DFT results

1. lead zirconate [#74], copper-for-lead substitution (Cu_Pb), 1 in 8: PBEsol+SOC (remark: doubtful: the moment doesn't fit the electron count, so bands are partly filled on this k-mesh) net spin magnetic moment per cell 0.751 μB, maximum local spin moment 0.390 μB, largest single-atom μ_orb (magnitude) 0.024 μB
2. ordered Ba2AsCl0.5I0.5 [#10], sulfur-for-chlorine substitution (S_Cl), 1 in 4: AM05 (remark: doubtful: the run may have ended in a false, metastable or unconverged electronic or spin state) net spin magnetic moment per cell 0.000 μB, maximum local spin moment 0.000 μB